First-principles data

Task: estimate the PBEsol at r2SCAN's lattice result for the Mg_In defect in bixbyite In2O3 (S6-symmetric defect with net charge -1).
Answer: interatomic distance d_Mg–O from the defect Mg, averaged over 6 adjacent O atoms 2.143 angstrom